Zn2SSe in P3m1; PBEsol; a-axis length 3.877 Å; c 25.42 Å; calculated density 4.853 g/cc; average nearest-neighbor distance ⟨d_NN⟩ 2.356 Å; min. S–1NN distance 2.312 Å; largest S–ligand distance in the first coordination shell 2.353 Å